Crystal & Space group & System & Functional & Remark & Result \\
\hline
ordered PbS$_{0.25}$Se$_{0.75}$ & Imm2 & - & HSE06 & - & theoretical widest gap in the density of states around E$_{F}$ 0.617 eV; theoretical energy separation between the highest filled and lowest empty states 0.617 eV \\
Au$_{2}$InSn & - & (100)-oriented slab, film thickness ca. 8 Å, Miller–Bravais indices {11-20} in the underlying hexagonal lattice & HSE06 & doubtful & N(E) within ~0.2 eV of E$_{F}$ 0.380 states/eV per atom \\
Ir$_{2}$BiO$_{6}$ & P-31m & (11-20)-oriented surface, film thickness 10.6 Å & HSE06 & not the ground state & magnetic moment 0.22 μB per atom \\
Ag$_{5}$Cu$_{3}$ & R3m & - & r2SCAN & - & lattice parameter a 2.812 Å; c-axis lattice parameter 53.44 Å; calculated density 9.935 g/cc; mean NN distance 2.670 Å; separation of the closest pair of atoms 2.469 Å \\
Pd$_{3}$Cu & P6$_{3}$/mmc & (0001)-oriented surface, film thickness 4.4 Å & MEAM (force field) & - & surface energy γ 1.34 J/m^2 \\
Zr$_{2}$PtAu$_{3}$ & P4mm & hafnium substitutional on zirconium (next to 6 Au and 4 Pt), 1 of 8 replaced & r2SCAN & - & lattice parameter a 3.554 Å; c-axis lattice parameter 8.706 Å; mean distance between the dopant and its 10 nearest neighbours 2.885 Å; relative change in volume per atom -0.250 % \\
ordered Rb$_{0.5}$Li$_{0.5}$AgBr$_{2}$ & I222 & neutral bromine vacancy, 32-atom host supercell, chemical potentials taken from the elemental phases & r2SCAN & - & E$_{form}$ 3.48 eV \\
CdIn$_{2}$GeO$_{6}$ & R3 & neutral indium vacancy (site 1 of 2), 40-atom host supercell, chemical potentials taken from the elemental phases & HSE06 & doubtful: it includes the strain energy of another functional's geometry & E$_{form}$ 8.51 eV \\
Sr$_{6}$AlSb$_{2}$ & P-62m & (10-10)-oriented surface, film thickness 7.5 Å & PBEsol & - & N(E) within ~0.2 eV of E$_{F}$ 0.559 states/eV per atom \\
Cu3AsS4 & I-42m & Sn substituting for S, 1 in 16 & optPBE-vdW & doubtful: it includes the strain energy of another functional's geometry & substitutional energy 0.92 eV \\
Nb$_{2}$Te & P4/nmm & neutral niobium-on-tellurium antisite defect, 24-atom simulation cell & r²SCAN+D3(BJ) & - & mean radial displacement of the defect's first coordination shell (positive outward) -0.049 Å; max. displacement of host atoms 0.068 Å \\
Si$_{2}$GeN$_{4}$ & P2$_{1}$/m & (010)-oriented surface, film thickness 5.9 Å & rSCAN & - & theoretical E$_{gap}$ 1.96 eV \\
MnGaAl2 & I4/mmm & (100) surface, 3.7 Å film & r2SCAN & doubtful: the cell's symmetry or starting geometry may have kept it from a lower structure & work function Φ 3.83 eV \\
CsSbF$_{4}$ & C2 & bromine substitutional on fluorine (1-fold site), 1 of 16 replaced & r²SCAN+D3(BJ) & - & substitutional energy 2.40 eV \\
Pd$_{9}$NiIn$_{2}$ & P4/mmm & copper substitutional on palladium (site 3 of 4), 1 of 18 replaced & HISS & - & N(E) within ~0.4 eV of E$_{F}$ 0.347 states/eV per atom \\
Fe$_{3}$Se$_{4}$ & R-3 & - & N12 & doubtful: the average over energy may be far from the value at the Fermi level itself, and can even change the other way & N(E) within ~0.4 eV of E$_{F}$ 0.715 states/eV per atom; spin polarization near E$_{F}$ 0.36 % \\